- ScGaWO6 in P-31c: DD-RSH-CAM computed lowest direct bandgap 5.083 eV
- cadmium diarsenide (CdAs2) in I4_122, -1% (001) biaxial strain: WC (remark: doubtful: the gap is so narrow that the bands may be crossed or inverted) computed lowest direct bandgap 0.758 eV
- TlPbTeI in R3m: vdW-DF-cx computed lowest direct bandgap 0.989 eV
- TeS2 in R-3m, +2.4% uniaxial strain along [11-20]: rev-vdW-DF2 (remark: doubtful: the gap is so narrow that the bands may be crossed or inverted) computed lowest direct bandgap 0.282 eV